First-principles data

amorphous In-Zn-O with In:Zn = 2:1, O atom (bonded to 2 In and 1 Zn; to 2 In and 2 Zn without the defect; 3.11 Å from the defect) at an O vacancy (charge +2; the missing O was bonded to 3 In; nearest metals In at 2.3 Å, In at 2.3 Å, In at 2.4 Å, Zn at 3.1 Å and In at 3.6 Å) / HSE06 on r2SCAN geometries (remark: such values missed their lab check; a learned potential made the glass) / NQCC C_Q for ¹⁷O: 3.81 MHz
amorphous In-Ga-O with In:Ga = 1:5, O atom (bonded to 2 In and 1 Ga; 3.54 Å from the defect) at an O vacancy holding one H (charge -1; as H on metal; the missing O was bonded to 1 In and 2 Ga; nearest metals Ga at 1.3 Å, Ga at 2.0 Å, In at 2.2 Å, Ga at 3.5 Å and Ga at 3.6 Å) / LAK on r2SCAN geometries (remark: such values missed their lab check; a learned potential made the glass; metals trap two of the electrons, and in HSE06 such forms are almost never as stable as charge +1) / NQCC C_Q for ¹⁷O: 1.76 MHz
amorphous multicomponent oxide with In, Ga and Zn cations in a mole ratio of 3:2:1, O atom (bonded to 3 In and 1 Zn; to 4 In and 1 Zn without the defect; 3.22 Å from the defect) at an O vacancy holding two H (charge 0; as two H on metals; the missing O was bonded to 2 In, 1 Ga and 1 Zn; nearest metals Zn at 1.7 Å, Ga at 2.0 Å, In at 2.8 Å, In at 2.8 Å and In at 3.2 Å) / r2SCAN (remark: such values missed their lab check; a learned potential made the glass; includes a lasting rearrangement of the glass) / NQCC C_Q for ¹⁷O: -2.22 MHz / EFG asymmetry parameter η: 0.14
amorphous multicomponent oxide with In, Ga and Zn cations in a mole ratio of 2:3:1, O atom (bonded to 2 In and 1 Ga at 1.92 to 2.04 Å), pristine, quenched model 8 / LAK on r2SCAN geometries (remark: such values missed their lab check; a learned potential made the glass) / NQCC C_Q for ¹⁷O: 4.67 MHz
amorphous In-Ga-Zn oxide (In:Ga:Zn = 1:3:6), O atom (bonded to 1 In, 1 Ga and 2 Zn; 3.92 Å from the defect) at interstitial H (charge +1; as a hydroxyl; nearest metals Zn at 2.3 Å, Zn at 2.4 Å, Zn at 2.5 Å, Zn at 2.6 Å and In at 2.8 Å) / HSE06 on r2SCAN geometries (remark: such values missed their lab check; a learned potential made the glass; includes a lasting rearrangement of the glass) / NQCC C_Q for ¹⁷O: -2.54 MHz
amorphous In-Ga-O with In:Ga = 1:2, O atom (bonded to 2 In and 1 Ga at 1.85 to 2.09 Å), pristine, quenched model 8 / LAK on r2SCAN geometries (remark: such values missed their lab check; a learned potential made the glass) / NQCC C_Q for ¹⁷O: 5.39 MHz
amorphous Ga-Zn-O with Ga:Zn = 5:1, O atom (bonded to 3 Ga at 1.86 to 1.90 Å) (the highest in coupling of 3 such), pristine, quenched model 7 / LAK on r2SCAN geometries (remark: such values missed their lab check; a learned potential made the glass) / NQCC C_Q for ¹⁷O: 5.83 MHz
amorphous Ga-Zn-O with Ga:Zn = 1:1, O atom (bonded to 2 Ga and 1 Zn at 1.85 to 2.01 Å), pristine, quenched model 7 / r2SCAN with semicore states (remark: such values missed their lab check; a learned potential made the glass; the sign means little, as η is near 1) / NQCC C_Q for ¹⁷O: 4.64 MHz
amorphous In-Zn oxide (In:Zn = 5:1), O atom (bonded to 3 In at 2.09 to 2.21 Å), defect-free, quenched sample 7 / LAK on r2SCAN geometries (remark: such values missed their lab check; a learned potential made the glass) / NQCC C_Q for ¹⁷O: -2.05 MHz
amorphous Ga₂O₃ (a-Ga₂O₃), O atom (bonded to 3 Ga; 2.54 Å from the defect) at an O vacancy (charge +2; the missing O was bonded to 3 Ga; nearest metals Ga at 1.4 Å, Ga at 2.0 Å, Ga at 2.3 Å, Ga at 2.7 Å and Ga at 3.3 Å) / r2SCAN (remark: such values missed their lab check; a learned potential made the glass; the sign means little, as η is near 1) / NQCC C_Q for ¹⁷O: 5.13 MHz / EFG asymmetry parameter η: 0.91
amorphous multicomponent oxide with In, Ga and Zn cations in a mole ratio of 1:4:1, O atom (bonded to 2 Ga and 1 Zn; 2.56 Å from the defect) at interstitial H (charge +1; as a hydroxyl; nearest metals Ga at 2.2 Å, Zn at 2.4 Å, Ga at 2.7 Å, In at 2.8 Å and In at 2.9 Å) / HSE06 on r2SCAN geometries (remark: such values missed their lab check; a learned potential made the glass) / NQCC C_Q for ¹⁷O: 3.89 MHz
amorphous Ga-Zn-O with Ga:Zn = 1:5, O atom (bonded to 4 Zn; 3.99 Å from the defect) at interstitial H (charge +1; as a hydroxyl; nearest metals Zn at 2.3 Å, Zn at 2.3 Å, Zn at 2.4 Å, Zn at 2.6 Å and Zn at 2.9 Å) / LAK on r2SCAN geometries (remark: such values missed their lab check; a learned potential made the glass) / NQCC C_Q for ¹⁷O: 1.70 MHz
amorphous Ga-Zn-O with Ga:Zn = 2:1, O atom (neighbours Ga at 1.82 Å (which has 4 O), Ga at 1.86 Å (4 O), Zn at 1.96 Å (4 O); 3.9 Å from the defect) at an O vacancy with one H 2.3 Å away (charge -1; as H on metal; the missing O was bonded to 2 Ga and 1 Zn; the metals nearest to the vacant site are Zn at 1.2 Å, Ga at 1.7 Å, Ga at 2.5 Å, Ga at 3.0 Å and Ga at 3.1 Å) / HSE06 on r2SCAN geometries (remark: such values missed their lab check; a learned potential made the glass; metals trap two of the electrons) / NQCC C_Q for ¹⁷O: 4.12 MHz / EFG asymmetry parameter η: 0.43
amorphous In₂O₃ (a-In₂O₃), O atom (bonded to 3 In; 2.70 Å from the defect) at an O vacancy holding one H (charge +1; as H on metal; the missing O was bonded to 4 In; nearest metals In at 2.2 Å, In at 2.3 Å, In at 2.3 Å, In at 2.6 Å and In at 3.9 Å) / LAK on r2SCAN geometries (remark: such values missed their lab check; a learned potential made the glass) / NQCC C_Q for ¹⁷O: 3.36 MHz
amorphous In-Ga oxide (In:Ga = 1:1), O atom (bonded to 3 In; 2.83 Å from the defect) at an O vacancy (charge +2; the missing O was bonded to 1 In and 2 Ga; nearest metals In at 2.2 Å, Ga at 2.4 Å, Ga at 2.8 Å, In at 2.9 Å and In at 3.4 Å) / LAK on r2SCAN geometries (remark: such values missed their lab check; a learned potential made the glass; includes a lasting rearrangement of the glass) / NQCC C_Q for ¹⁷O: 4.56 MHz
amorphous In-Zn-O with In:Zn = 1:5, O atom (bonded to 2 In and 2 Zn; 3.54 Å from the defect) at an O vacancy (charge +2; the missing O was bonded to 4 Zn; nearest metals Zn at 2.1 Å, Zn at 2.4 Å, Zn at 2.5 Å, Zn at 3.1 Å and Zn at 3.2 Å) / r2SCAN (remark: such values missed their lab check; a learned potential made the glass; includes a lasting rearrangement of the glass; the sign means little, as η is near 1) / NQCC C_Q for ¹⁷O: -1.95 MHz / EFG asymmetry parameter η: 0.92